First-principles data

crystal  case  theory  remark  mean energy of the second-lowest Ti d level in the conduction band (above the valence band edge) [eV]  bottom of the second-lowest Ti d level in the conduction band (above the valence band edge) [eV]  top of the second-lowest Ti d level in the conduction band (above the valence band edge) [eV]  filling of the second-lowest Ti d level in the conduction band [%]  share on Ti of the second-lowest Ti d level in the conduction band [%]
InGaZnO4 (R3m) with Ti on 6.25% of the In sites (7.7×10²⁰ cm⁻³)  crystal with Ga and Zn in separate layers, periodic array of neutral dopants, at the undoped r2SCAN lattice, no spin-orbit coupling  TASK on r²SCAN geometries  not checked against measurements; dopant states pin the Fermi level, so the carrier count is an estimate  3.52  3.44  3.54  0.0  84